formula & space group & measured & functional & result \\
\hline
KIO3 & R3c, No. 161 & KIO3 (P1): static permittivity 16.9 (at 2 MHz) & r2SCAN & static relative permittivity 9.3 \\
Ca2SiB2O7 & P-42_1m, No. 113 & - & r2SCAN & no 1.731; refractive index nc (E ∥ c) 1.728 \\